Task: estimate the r2SCAN result for hexagonal Ca2AuZnSn2 (P-6m2).
Answer: states at the Fermi level per eV per atom of its element (Ca 3d) 0.38, states at the Fermi level per eV per atom of its element (Au 5d) 0.18, states at the Fermi level per eV per atom of its element (Zn 3d) 0.011, states at the Fermi level per eV per atom of its element (Sn 5s) 0.009 and states at the Fermi level per eV per atom of its element (Sn 5p) 0.89

Q: What does r2SCAN give for monoclinic Ba2Mn2As2O (C2/m)?
A: The electrons per atom (filled shells, Ba 5p) is 6.0, the band centre from the valence band top (filled shells, Ba 5p) is -13.46 eV, the electrons per atom (filled shells, Mn 3d) is 5.5, the band centre from the valence band top (filled shells, Mn 3d) is -2.80 eV, the electrons per atom (filled shells, As 4s) is 1.8 and the band centre from the valence band top (filled shells, As 4s) is -10.24 eV.